DFT results

r2SCAN+rVV10 with HSE06 band edges predicts that a vertical HfS₂/Mo₀.₇₅W₀.₂₅S₂ heterostructure of monolayers has an electron barrier from the lower sheet into the upper of -0.760 eV.
r2SCAN+rVV10 with HSE06 band edges predicts that a vertical GaSe/SiH heterostructure of monolayers has an electron barrier from the lower sheet into the upper of -0.700 eV.
r2SCAN+rVV10 with HSE06 band edges predicts that a vertical PtTe₂/HgI₂ heterostructure of monolayers has an electron barrier from the lower sheet into the upper of -0.112 eV.
r2SCAN+rVV10 with HSE06 band edges gives GaSe on WSe2 an electron barrier from the lower sheet into the upper of 0.167 eV.